{"compound": "In₄Zn₂HgSe₉", "space_group": "#5", "system": "light: sun, lifetime: 1, gap: HSE06, bands: semilocal", "method": "HSE06, with r²SCAN's spin-orbit correction", "calculated energy gap of the cell's light-absorbing material [eV]": 1.58}
{"compound": "MoHfO₅", "space_group": "#62", "method": "r²SCAN+rVV10", "ρ [g cm⁻³]": 4.46, "decomposition energy (negative if stable) [meV/atom]": 71, "atomization energy per atom [eV atom⁻¹]": 6.63}
{"compound": "In₅Rh₂Co₈Ti₅", "space_group": "#87", "method": "r2SCAN meta-GGA", "magnetic moment per atom [μB/atom]": 0.00}
{"compound": "Bi₅Sn₃Sc", "space_group": "#1", "method": "r²SCAN+rVV10", "atomic volume [A^3/atom]": 31.0}
{"compound": "Mo₄Si", "space_group": "#139", "method": "r2SCAN meta-GGA", "ΔH_f [eV atom⁻¹]": 0.06}
{"compound": "CoSrSb₂S₅", "space_group": "#14", "method": "r2SCAN meta-GGA", "ρ [g cm⁻³]": 4.10, "decomposition energy (negative if stable) [meV/atom]": 50, "atomization energy per atom [eV atom⁻¹]": 3.74}
{"compound": "Zn6O5", "space_group": "P-1", "method": "r2SCAN meta-GGA", "ρ [g cm⁻³]": 5.77, "atomization energy per atom [eV atom⁻¹]": 3.50}
{"compound": "Mo₃Ni₂O₈(101̄0)", "space_group": "#186", "method": "r2SCAN meta-GGA", "surface energy σ [J/m²]": 1.85}
{"compound": "RuAg₂SiSe₅", "space_group": "#2", "system": "no spin", "method": "r²SCAN+rVV10", "ΔH_f [eV atom⁻¹]": -0.21}
{"compound": "Tc₃W₂TaZr₄C₅", "space_group": "#123", "method": "r2SCAN meta-GGA", "ΔH_f [eV atom⁻¹]": -0.65}
{"compound": "Rh2MnSi", "space_group": "Fm-3m", "method": "r²SCAN+rVV10", "ρ [g cm⁻³]": 9.18, "decomposition energy (negative if stable) [meV/atom]": -23, "atomization energy per atom [eV atom⁻¹]": 5.71, "total DOS at the Fermi energy [per eV per atom]": 0.27}
{"compound": "VOSe", "space_group": "#12", "method": "r²SCAN+rVV10", "atomic volume [A^3/atom]": 16.1}